Calculations on ZnSr3ON2 (space group P4/mmm) with r²SCAN yield a formation energy of -1.36 eV per atom.
With r²SCAN, we obtain for dilead trioxide (Pb2O3) (space group P2_1/c) a total magnetic moment per atom of 0.00 Bohr magnetons per atom.